Calculated properties

Compound, Space group, System, Theory, "Closest carbon–phosphorus distance, charge state +1 [Å]", Displacement of C from the lattice site in charge state +1 [Å], "Closest carbon–phosphorus distance, charge state 0 [Å]", Displacement of C from the lattice site in charge state 0 [Å], "Closest carbon–phosphorus distance, charge state -1 [Å]", Displacement of C from the lattice site in charge state -1 [Å]
GaAl3P4, P-43m, "C on Ga's site, an ordered alloy", DD-RSH-CAM, 1.98, 0.03, 2.01, 0.02, 1.85, 0.87